r2SCAN+rVV10 predicts that BaAu₂GeSe₂S₂ (space group C2, No. 5) (at 300 K) has a κ_L of 1.2 W/m-K, a lattice thermal conductivity κ_l in the absence of isotopic disorder of 1.2 W/m-K, a κ_L at 100 nm grain size of 0.90 W/m-K, a thermal diffusivity due to phonons of 0.79 mm²/s, a constant-volume heat capacity of 1.49 MJ/(m³ K) and an anharmonic phonon linewidth as a percentage of phonon frequency (weighted by heat capacity) of 2.8.

r2SCAN+rVV10 predicts that GeP₂S₆ (space group R3, No. 146) (at 300 K) has a 50% thermal conductivity accumulation frequency at 100 nm grain size of 61 cm^-1 and a 90% thermal conductivity accumulation frequency at 100 nm grain size of 105 cm^-1.

DFT (r2SCAN) gives cubic Mg₂Si a centre of the most intense infrared absorption band of 284 cm^-1, an intensity of the strongest infrared line of 2124 km/mol, an infrared intensity sum of 2124 km/mol and a highest infrared-active longitudinal optical mode frequency of 353 cm^-1. Measurements on Mg2Si (Fm-3m) find a zone-centre LO phonon of 350 cm⁻¹ (300 K, free-carrier Drude term subtracted, dispersive Fourier reflection spectroscopy).

DFT (r2SCAN) gives Sr₃CaO₄ (space group Pm3̄m, No. 221) a cell volume per atom of 16.4 Å³ per atom.

r2SCAN+U and HSE06 gives YBi₂NiO₆ (space group R3, No. 146) a static ε_r of 37.5.

DFT (r2SCAN) predicts that half-Heusler TiPtSn has an effective e_33 along the optimum direction of 0.61 C/m², a maximum d_33 over all directions of 4.2 pC/N, a largest shear piezoelectric modulus d of 7.2 pC/N, an absolute value of the hydrostatic piezoelectric modulus d_h of 0.0 pC/N, a longitudinal piezoelectric g constant maximised over direction of 19.4 mV m/N and a maximum k_t² of 0.7 %.

DFT (r2SCAN) predicts that Cu2ZnSiTe2Se2 (space group Fmm2) has a highest infrared-active longitudinal optical mode frequency of 381 cm^-1.

DFT (r2SCAN) predicts that Aurivillius-phase Bi₂W₂O₉ (space group Pbcn, No. 60) (remark: without LO-TO splitting) has a highest phonon wavenumber at q = 0 (without LO–TO splitting) of 1025 cm^-1.

DFT (r2SCAN) predicts that CaYCuS3 (space group Cmcm) has a static ε_r of 15.5.

HSE06 + SOC predicts that Ag₂CdSiSe₄ (space group I4̄2m, No. 121) has an undoped electrical conductivity over relaxation time along the a axis at 900 K of 0.0015 ×10¹⁸ per Ω m s and a σ_cc/τ at zero doping and T = 900 K of 0.0012 ×10¹⁸ per Ω m s.

r2SCAN+rVV10 predicts that Cs₂TlInBr₆ (space group Fm3̄m, No. 225) (remark: has imaginary modes; without LO-TO splitting) has a highest phonon wavenumber at q = 0 (without LO–TO splitting) of 179 cm^-1.

r2SCAN + SOC predicts that conduction electrons in LaV₃O₉ (space group P2₁/m, No. 11) has an absolute Seebeck coefficient S(T = 900 K) at doping level N = 1e+18 cm⁻³ of -803 uV/K, an absolute Seebeck coefficient S(T = 900 K) at doping level N = 1e+19 cm⁻³ of -605 uV/K, an absolute Seebeck coefficient S(T = 900 K) at doping level N = 1e+20 cm⁻³ of -406 uV/K and an absolute Seebeck coefficient S(T = 900 K) at doping level N = 1e+21 cm⁻³ of -207 uV/K.

PBEsol+U predicts that EuYbSi4N7 (space group P63mc) (remark: has imaginary modes) has a high-frequency relative permittivity of 5.52, a refr. index of 2.35, a double refraction of 0.004, a reflectance in the transparent region below the gap of 0.162, an electronic polarisability of 21.6 Å³ per formula unit and a highest infrared-active longitudinal optical mode frequency of 1038 cm^-1.

HSE06 + SOC gives mobile holes (h⁺) in ZnBe₃O₄ (space group I4̄2m, No. 121) an absolute Seebeck coefficient S(T = 300 K) at doping level N = 1e+18 cm⁻³ of 656 uV/K, an absolute Seebeck coefficient S(T = 300 K) at doping level N = 1e+19 cm⁻³ of 459 uV/K, an absolute Seebeck coefficient S(T = 300 K) at doping level N = 1e+20 cm⁻³ of 265 uV/K and an absolute Seebeck coefficient S(T = 300 K) at doping level N = 1e+21 cm⁻³ of 106 uV/K.

r2SCAN + SOC predicts that conduction electrons in Al₄SiO₈ (space group C2/m, No. 12) has a (S²σ/τ)_max at T = 300 K of 2.7 ×10¹⁰ W/(m K² s), a (S²σ/τ)_max at T = 600 K of 7.5 ×10¹⁰ W/(m K² s) and a (S²σ/τ)_max at T = 900 K of 13 ×10¹⁰ W/(m K² s).

DFT (r2SCAN) predicts that β-YF3-type YbF₃ (at 600 K) has a lattice thermal conductivity κ_L of an individual 100 nm crystallite along the a axis of 2.4 W/m-K, a κ_L ∥ b (within one 100 nm grain) of 2.3 W/m-K and a c-axis κ_ph within one 100 nm crystallite of 1.6 W/m-K.